{"compound": "Si(100)-(2×1), with one Br on each dimer atom, after replacing 0.8 Br per nm² by F", "system": "reaction Br(surface) + HF(g) → F(surface) + HBr(g), 1.18 nm² cell", "method": "HSE06//r2SCAN+rVV10", "remark": "r2SCAN+rVV10 missed its lab check on metals", "mean reaction energy (from zero up to this coverage) [eV]": -0.23}